Computed values

[r2SCAN-D4//ωB97X-D3(BJ)] gaseous LuI3, name: lutetium triiodide (remark: not checked against measurements; probably a little low, as the bonds to iodine come out too short): EA_vert = 1.68 eV, negative-ion vertical detachment energy = 1.87 eV
[B2GP-PLYP-D3(BJ)//ωB97X-D3(BJ)] gaseous HfH(NMe2), name: (dimethylamido)hydridohafnium (remark: not checked against measurements; the spin-orbit correction may lower a closed shell slightly too much; spin-contaminated): EA_vert = -0.01 eV, adiabatic electron affinity (EA_a) = 0.07 eV
[ωB97M-V//ωB97X-D3(BJ)] gaseous CoCl(CO)3, name: tricarbonylchlorocobalt (remark: not checked against measurements; the double hybrid and the other functionals disagree; a ground state's spin is unsure; spin-contaminated): EA_vert = 1.13 eV
[ωB97M-V//ωB97X-D3(BJ)] gaseous MoI4, name: molybdenum tetraiodide (remark: not checked against measurements; probably a little low, as the bonds to iodine come out too short): EA_vert = 2.66 eV